Simulation summary

CoSb3 (space group No. 204) by vdW-DF2 -> computed bandgap energy 0.0 eV [measured: band gap = 0.2 eV (skutterudite, approximate value)]
B1 RbBr, lattice parameters and atomic positions from r2SCAN+rVV10 by r²SCAN0 -> computed bandgap energy 6.5 eV [measured: band gap = 7.4 eV (rocksalt)]